Q: What does PET-MAD-S 1.6+D3(BJ) (machine-learned potential) give for MgZn4Se4Te [Imm2] (-1.2% biaxial strain in the (001) plane)?
A: The strain energy per atom is 1.536 meV per atom and the average of the two in-plane principal stresses (tension taken as positive) is -0.865 GPa.

Q: What does DFT-LDA give for a sheet of InGa2TeSe2 (+2% uniaxial strain in its plane, at right angles to a shortest lattice vector) (remark: doubtful)?
A: The conduction band minimum below the vacuum level is 4.19 eV.

Task: estimate the DFT (PBEsol) result for Mn3Cu5 [P2/m].
Answer: avg. NN distance at the Cu site (12 neighbors) 2.556 Å

Task: estimate the SevenNet-0 (machine-learned potential) result for HfFeSb [P63mc].
Answer: Voigt–Reuss–Hill shear modulus 34.16 GPa, Young's modulus E in the Hill approximation 94.22 GPa, second-order elastic constant C11 191.3 GPa, second-order elastic constant C12 140.1 GPa, second-order elastic constant C13 93.33 GPa and second-order elastic constant C33 157.3 GPa

Q: What does r2SCANh give for MgSbF5 [P-1] (on the lattice of MgAuF5)?
A: The computed smallest valence-to-conduction band gap at the same k-point is 3.547 eV.

Task: estimate the DFT (PBEsol) result for TaCo2 [Fd-3m].
Answer: magnetic moment per atom 0.18 μB per atom

Task: estimate the rMGGAC result for Nb3SnS5Se3 [P3m1].
Answer: computed E_g 0.00 eV

Q: What does r2SCAN meta-GGA give for Pd4AuCuSn2 [Pmmm]?
A: The lowest optical phonon frequency at Γ (imaginary shown as negative) is 49.33 cm^-1.